First-principles data

Calculations on SrAg2GaSn (Imm2) with r2SCAN yield a stiffness matrix element C44 of 23.4 GPa, a stiffness matrix element C55 of 24.0 GPa and a stiffness matrix element C66 of 17.4 GPa. Calculations on Sc4Co4Ge7 (I4/mmm) with r2SCAN yield an atomic volume of 15.1 A^3/atom. Calculations on Pb2NiPuO8 (Cmmm) with HSE06 yield a theoretical min. direct gap of 2.65 eV. Calculations on CaV5O7 (P21/m) with r²SCAN+U yield an energy separation to the next valence band of the same spin of 0.00 eV. Calculations on NbWB2 (Amm2) with r2SCAN yield a ħω_p of 6.22 eV, a √⟨v_F²⟩ of 6.63 ×10⁵ m/s, a bulk resistivity × electron mean free path of 9.17 ×10⁻¹⁶ Ω m², a minimum plasma frequency of 5.50 eV, a Drude plasma energy (maximum over directions) of 6.63 eV and a figure of merit ρλ along the optimal transport axis of 8.21 ×10⁻¹⁶ Ω m². Calculations on Y2NpPuO8 (Pmmm) with r2SCAN yield an absolute local spin moment on Np including SOC of 1.24 μB, an absolute local spin moment on Pu including SOC of 3.33 μB and a net spin moment with SOC of 4.78 μB per formula unit. With r2SCAN, we obtain for Mg4SnBi (C2/m) a Mg-site Vzz of -0.65 ×10²¹ V/m², a (Vxx − Vyy)/Vzz at the Mg site of 0.24, a Mg quadrupolar coupling magnitude of 3.14 MHz, a highest nuclear quadrupole resonance frequency of magnesium of 0.931 MHz, a Sn-site Vzz of 5.99 ×10²¹ V/m² and a (Vxx − Vyy)/Vzz at the Sn site of 0.45. With r²SCAN+rVV10 shifted to the HSE06 gap, we obtain for Rb3PmTb2Te6 (C2/m) (remark: 4f levels left out) a theoretical onset–gap separation (E_onset − E_gap) of 0.87 eV, an absorption threshold for vertical transitions at α = 10 μm⁻¹ of 2.88 eV, a coefficient of direct absorption for 589 nm light of 0.00 per μm and a maximum theoretical PV efficiency for a 0.5-micrometer-thick absorber (direct absorption only) of 4.8 %. With r2SCAN, we obtain for Sr2FeGa3 (P63/mmc) a net magnetization of 0.00 μ_B/atom. Calculations on Hf4InSnC2 (P-6m2) with r2SCAN yield a mean ε2 over 800–2500 nm (interband only, no Drude term) of 27. With r2SCAN, we obtain for ScZrCoRh (F-43m) a free-carrier plasma energy without interband screening of 4.09 eV, a first (lowest) plasmon energy of 13.22 eV, a solar absorptivity of the opaque material of 47 %, a luminous transmittance of a 10 nm thick film of 27 % and a mean ε2 over 800–2500 nm (interband only, no Drude term) of 25. With r²SCAN shifted to the HSE06 gap, we obtain for Rb2HgV2O7 (R-3m) a RI at 589 nm (polarization ⊥ c) of 1.90 and a refractive index along the c axis at 589 nm of 1.82. With r2SCAN, we obtain for Ba7Sr5Mo4N16 (P21) an E_f of -1.12 eV/atom. Calculations on Y2Pd2Cu15 (R-3m) with r2SCAN yield a bandwidth of hyperbolic dispersion of 0.00 eV and a mean ε2 over 800–2500 nm (interband only, no Drude term) of 46. Calculations on Y3Mg3Rh2Ag (P-62m) with r2SCAN yield a perceptual lightness L* of 82, an a* of 0.00, a CIELAB b* of 0.00 and a C* (CIELAB color) of 0.00. Calculations on TiNi5P (P4/mmm) with r2SCAN yield a reflectivity (450 nm) of 60 %, a reflectivity (550 nm) of 61 %, a reflectivity (633 nm) of 61 % and a reflectivity (650 nm) of 62 %.